Computed values

Compound & Space group & System & Functional & Result \\
\hline
rhombohedral Sb$_2$SeI & R-3m & - & rev-vdW-DF2 & net magnetization 0.00 Bohr magnetons per atom \\
tetragonal Cu$_2$TlS$_2$ & I4/mmm & - & r²SCAN & density ρ 6.83 g/cc; E$_{compound}$ − E$_{competing}$ phases -12 meV atom⁻¹; E$_{coh}$ 3.51 eV atom⁻¹; total DOS at the Fermi energy 0.51 per eV per atom \\
Ba5Ga5Pb & P-6m2 & - & PBEsol & ξ$_{clean}$ 688 nm; λ$_{ep}$⟨(ħω)²⟩ 48 meV²; London magnetic penetration depth of the defect-free crystal 97 nm; ω$_{log}$ 7.5 meV \\
K2Nb4O11 & Cm & - & r²SCAN & net magnetization 0.00 Bohr magnetons per atom \\
Zr2PTe & P63/mmc & no spin & r²SCAN & density ρ 6.40 g/cc; E$_{coh}$ 5.34 eV atom⁻¹; total DOS at the Fermi energy 1.06 per eV per atom \\
hexagonal MnZrAs & P-62m & - & r²SCAN & volume 16.7 Å3/atom \\
tetragonal Al$_2$Pt$_2$Sr & P4/nmm & - & r²SCAN & net magnetization 0.00 Bohr magnetons per atom \\
tetragonal Ga$_3$MgCa & I-4m2 & - & PBEsol & electron-phonon resistivity at 300 K 15.6 μΩ·cm \\